First-principles data

With HSE, we obtain for AsTe2 in P-3m1 a calculated band gap of 0.00 eV.
Calculations on BeZnSeTe in Pmm2 (-2% equibiaxial strain in (010)) with GGA-PBEsol yield a calculated band gap of 1.17 eV.
Calculations on BeHg3S4 (beryllium mercury sulfide) in P-43m (+2.4% equibiaxial strain in (001)) with HSE yield a calculated band gap of 1.30 eV.
With r2SCAN+D3(BJ), we obtain for InAlPAs in P3m1 (+3% uniaxial deformation along [1-100]) a calculated band gap of 1.25 eV.
With PBEsol+DMFT, we obtain for CuV2O6 (copper vanadium oxide) in P-1 (-1.6% equibiaxial strain in (001)) a calculated band gap of 2.13 eV.
Calculations on C6H2F4O2 in P2_1/c (+1% equibiaxial strain in (010)) with GLLB-SC yield a calculated band gap of 5.19 eV.
Calculations on CH4N2Se in Pmc21 with HSE06+D3 yield a calculated band gap of 4.02 eV.
Calculations on Li4Ba2SrCaP4 in C2/m with HSE yield a calculated band gap of 1.56 eV.